Computed values

* MnSbTe2I (No. 12): r2SCAN+rVV10 shifted to the HSE06 gap n at 589 nm along the indicatrix axis 30° from the crystallographic c axis 3.61, 589 nm refractive index along an indicatrix axis inclined at 29° to a 5.16, n (E ∥ b, λ = 589 nm) 5.42
* PtAlTeO6 (P42nm): r2SCAN worst-axis ρ0λ 116 ×10⁻¹⁶ Ω m²
* Pd5Sn7 (I4mm): r2SCAN mean Bader charge on palladium atoms -0.64 e, mean Bader charge on tin atoms 0.45 e
* Ba3Si2 (No. 96): r2SCAN mh* (ab plane) 2.5 m_0, hole effective mass along the c axis 1.5 m_0
* Ba2Pd6BAs (No. 166): r2SCAN cell volume per atom 19.6 A^3/atom
* LiSr3Cd (No. 63): r2SCAN σ_abs/V for a small spherical nanoparticle in water at λ = 400–700 nm 53 μm²/μm³, σ_abs/V for a small spherical nanoparticle in water at λ = 700–1350 nm 7.8 μm²/μm³
* Li2MgVO4 (P2/m): r2SCAN+U DOS effective mass md* of the conduction band 6.6 m_0, effective density of states in the conduction band at room temperature 4.2e+20 cm^-3, energy distance to the next-lowest conduction band with the same spin orientation 0.09 eV, hole mass 4.7 m_0, mh* (DOS) 16 m_0, effective DOS Nv (T = 300 K) 1.5e+21 cm^-3
* Mg14ZnCoO16 (No. 47): r2SCAN magnetic transition temperature (MFA) 185 K, Curie–Weiss temperature -173 K, bandwidth of spin-wave excitations 33 meV, max. magnon speed 21 km s⁻¹, lowest magnon velocity 0.45 km s⁻¹
* ordered TiCuGe0.5Si0.5As (No. 115): r2SCAN average Bader volume of Ti 10.3 Å3, average Bader volume of Cu 11.9 Å3, average Bader volume of Ge 17.8 Å3, average Bader volume of Si 16.6 Å3, average Bader volume of As 20.0 Å3
* Li5TaO5 (No. 15): r2SCAN electron effective mass along b 0.63 m_0, electron mass 6° off the a-axis 0.86 m_0, electron mass 6° off the ab-plane normal 0.92 m_0
* Rb2PdPoO6 (No. 164): r2SCAN energy above the ground-state hull 32 meV/atom, cohesive energy of the solid 3.49 eV per atom, calculated density 5.27 g/cm^3, heat of formation with spin-orbit effects included -0.940 eV per atom
* CaMnP4O12 (C2/c): r2SCAN+U cell volume per atom 13.4 A^3/atom
* Li2PbIrO6 (No. 146): r2SCAN energy above the ground-state hull 63 meV/atom, cohesive energy of the solid 4.25 eV per atom, calculated density 7.83 g/cm^3, heat of formation with spin-orbit effects included -1.216 eV per atom
* C16H22Br2N2 (No. 2): r2SCAN+rVV10 C 2p orbital occupancy per atom 2.8, C 2p-band center vs. VBM (occupied states) -5.20 eV, H 1s orbital occupancy per atom 0.7, H 1s-band center vs. VBM (occupied states) -5.64 eV, N 2p orbital occupancy per atom 2.5, N 2p-band center vs. VBM (occupied states) -6.10 eV
* La4GeS3 (No. 139): r2SCAN+rVV10 ε″ (interband, 0.5 eV) 14, ε″ (interband, 0.75 eV) 8.5, ε″ (interband, 1 eV) 4.2, ε″ (interband, 1.25 eV) 5.8, ε″ (interband, 1.5 eV) 6.3, ε″ (interband, 2 eV) 6.4
* Ba4PdGa (No. 15): r2SCAN Js 0.035 T, spin polarization at EF 33 %
* CsLu3Cu2Te6 (No. 12): r2SCAN+rVV10 energy above the ground-state hull 0.0 meV/atom, cohesive energy of the solid 4.36 eV per atom, calculated density 6.96 g/cm^3, heat of formation with spin-orbit effects included -1.194 eV per atom
* La4MgPt (No. 216): r2SCAN mean Bader charge on lanthanum atoms 0.73 e, mean Bader charge on magnesium atoms -0.69 e, mean Bader charge on platinum atoms -2.17 e
* Lu2Zn17 (No. 166): r2SCAN wavelength of the reflectance dip 580 nm, reflectance at the local minimum of the reflection spectrum 59 %
* Cu3Co9O16 (No. 21): r2SCAN+U shifted to the HSE06 gap calculated optical absorption onset relative to Eg 0.01 eV, threshold energy for direct absorption of 10 per micrometer 2.97 eV, direct optical absorption coefficient α at λ = 589 nm 0.00 per μm, theoretical maximum power conversion efficiency of a 0.5 μm thick solar cell from direct absorption 12.9 %
* YSc2Au (No. 63): r2SCAN nearest-neighbour bond length d(Sc–Au) 2.79 angstrom, nearest-neighbour bond length d(Y–Au) 3.00 angstrom
* C17H16ClNO2 (No. 2): r2SCAN+rVV10 electron effective mass at 10° from [1−10] 2.1 m_0, electron effective mass at 14° from [110] 3.2 m_0
* Mn2O3F (C2): r2SCAN+U average Bader volume of Mn 7.2 Å3, average Bader volume of O 11.5 Å3, average Bader volume of F 11.1 Å3
* La6RhZn (I4/mmm): r2SCAN shear modulus 15.6 GPa, Young's modulus E 41.1 GPa, Poisson ratio 0.32, calculated density 6.65 g/cm^3, B 37.6 GPa, universal anisotropy factor AU 0.37